DFT results

GaCu$_2$Ti$_3$ [#123], (110) face, 7.9 Å thick film
functional: vdW-DF3-opt1
average DOS within approximately ±0.2 eV of the Fermi level: 1.319 states/eV per atom

AlZnZr$_2$, (010) film, slab thickness of about 8 Å, indexed in the ordered cell, Al atoms nearest the surface replaced with Mg
functional: GGA-PBEsol
average DOS within approximately ±0.2 eV of the Fermi level: 1.277 states/eV per atom

Nb$_2$Ta [#139], (001) face, 19.7 Å thick film
functional: rev-vdW-DF2
average DOS within approximately ±0.2 eV of the Fermi level: 1.297 states/eV per atom

La$_6$CN$_2$ [#2]
functional: HSE
average DOS within approximately ±0.2 eV of the Fermi level: 0.698 states/eV per atom

Cu$_2$IrMg$_4$, (0001) film, slab thickness of about 14 Å, indexed in the ordered cell, Mg atoms nearest the surface replaced with Al
functional: optB88-vdW
average DOS within approximately ±0.2 eV of the Fermi level: 0.447 states/eV per atom

NbAu2Ag [R3m], (11-20) surface, 4.4 Å film
functional: GGA-PBEsol
average DOS within approximately ±0.2 eV of the Fermi level: 0.646 states/eV per atom

HfPd2Cu [I4/mmm], (100) surface, 5.9 Å film
functional: r2SCAN+SOC
average DOS within approximately ±0.2 eV of the Fermi level: 0.961 states/eV per atom

ScSrSb [#129], (100) face, 9.0 Å thick film
functional: r2SCAN+SOC
average DOS within approximately ±0.2 eV of the Fermi level: 0.920 states/eV per atom

Ir$_3$Ru [#123], (110) face, 7.6 Å thick film
functional: mBEEF
average DOS within approximately ±0.2 eV of the Fermi level: 1.420 states/eV per atom

Sc3Pd2 [P4/mmm]
functional: LDA
average DOS within approximately ±0.2 eV of the Fermi level: 1.088 states/eV per atom

Ru$_2$WNbTa$_2$ [#65]
functional: HSE
average DOS within approximately ±0.2 eV of the Fermi level: 0.412 states/eV per atom

MgRh3In2 [P-3m1], (10-10) surface, 3.9 Å film
functional: HSE03
average DOS within approximately ±0.2 eV of the Fermi level: 0.586 states/eV per atom